| crystal | functional | result |
|---|---|---|
| substitutional aluminum on silicon site 1 of the film, surrounded by 2 Ge and 2 Si atoms, in sample 11 of an amorphous Ti0.50(Si,Ge)0.50 contact to Si0.5Ge0.5 | r2SCAN (our DFT code, on VASP's structure) | E_seg relative to the bulk -0.68 eV; electron Schottky barrier shift Δφ_Bn 0.146 eV |
| amorphous Ti0.50(Si,Ge)0.50 contact to Si0.5Ge0.5 with In replacing Ge in the film (wide sample 4, site 15, neighbouring atoms 5 Ti, 2 Ge and 2 Si) | HSE06 + spin-orbit coupling | E_seg relative to the bulk -0.7 eV; electron Schottky barrier shift Δφ_Bn 0.013 eV |
| substitutional P on Ge site 1 of plane 2, with 2 Ge and 2 Si nearest neighbors, in sample 2 of an amorphous Ti0.50(Si,Ge)0.50 contact to Si0.5Ge0.5 | r2SCAN (VASP, relaxed) | E_seg relative to the bulk -0.45 eV; electron Schottky barrier shift Δφ_Bn -0.108 eV; excess volume introduced by the dopant -1.24 Å³ |
| B-doped a-Ti0.50Si0.50/Si contact (sample 10, dopant on Si site 2 in plane 3, with 4 Si neighbors) | HSE06 + spin-orbit coupling | E_seg relative to the bulk -0.6 eV; electron Schottky barrier shift Δφ_Bn 0.691 eV |
| Si0.5Ge0.5 contacted by amorphous Ti0.50(Si,Ge)0.50 (wide sample 7) with the Si atom at site 1 of plane 3 (first neighbours: 3 Ge, 1 Si) replaced by Ga | HSE06 + spin-orbit coupling | E_seg relative to the bulk -0.35 eV; electron Schottky barrier shift Δφ_Bn 0.246 eV |
| Ga for Si in the film (site 5, with 6 Ti and 3 Si as neighbours) at a contact of amorphous Ti0.50Si0.50 on Si, sample 2 | HSE06 + spin-orbit coupling | E_seg relative to the bulk -0.65 eV; electron Schottky barrier shift Δφ_Bn 0.007 eV |
| P-doped a-Ti0.50Si0.50/Si contact (sample 1, dopant on Si site 1 in plane 2, with 4 Si neighbors) | HSE06 + spin-orbit coupling | E_seg relative to the bulk -0.71 eV; electron Schottky barrier shift Δφ_Bn -0.186 eV |
| Sb-doped a-Ni0.50Si0.50/Si contact (sample 1, dopant on Si site 1 in plane 4, with 4 Si neighbors) | HSE06 + spin-orbit coupling | E_seg relative to the bulk -0.43 eV; electron Schottky barrier shift Δφ_Bn -0.861 eV |
| substitutional B on Ge site 6 (7 Ti, 1 Ge and 1 Si neighbors) in the amorphous Ti0.50(Si,Ge)0.50 contact film on Si0.5Ge0.5 (sample 4) | HSE06 + spin-orbit coupling | E_seg relative to the bulk -0.39 eV; electron Schottky barrier shift Δφ_Bn 0.150 eV |
| Si-site Sb at the junction of amorphous Ti0.50Si0.50 with Si (sample no. 26, layer 2, site no. 2, local environment: 1 Ti, 4 Si) | HSE06 + spin-orbit coupling | E_seg relative to the bulk -0.57 eV; electron Schottky barrier shift Δφ_Bn -0.09 eV |